DFT results

Hg<sub>2</sub>RbKCs<sub>2</sub>Te<sub>2</sub> (P4<sub>2</sub>22) was studied in HSE06, where its E<sub>mix</sub> (ref. CsRbHgTe and CsKHgTe, both P4222) equals 6.316 meV/atom.